DFT results

Calculations on amorphous gallium zinc oxide (5:1 Ga:Zn) with one O replaced by N (for E_F at the conduction band minimum and ½N2 and ½O2 reservoirs, at the oxygen site formerly bound to gallium at 1.84 and 1.86 Å and zinc at 2.03 Å) with DD-PBE0 (remark: a learned potential made the glass; not checked against measurements, and a related check on crystals missed; a single hole may be bound too weakly; one site in one model) yield a formation energy (charge 0) of 4.60 eV.